Q: What does LAK on r²SCAN geometries give for an O atom (bonded to 1 In, 1 Ga and 1 Zn at 1.85 to 2.13 Å) in amorphous InGaZnO4 of low density (4.75 g/cm³) (defect-free, quenched sample 6) (remark: such values missed their lab check; a learned potential made the glass; the sign means little, as η is near 1)?
A: The ¹⁷O quadrupolar coupling constant C_Q is -4.85 MHz.